1. Si(100)-(2×1):H surface (one H per dimer atom) after substitution of Cl for H at 6.8 sites/nm², recoil ejection of SiCl from the surface, 1.18 nm² cell, 0 K, initial velocity along the outward normal given to the whole SiCl unit, which is anchored by 3 Si-Si bonds and whose Si sits 1.94 Å below the top atom: RPBE on r2SCAN geometries (remark: the same calculation in r2SCAN missed its lab check on differences between elements' cohesive energies) frozen-atom removal energy (to take neutral SiCl far away with every atom frozen) 5.38 eV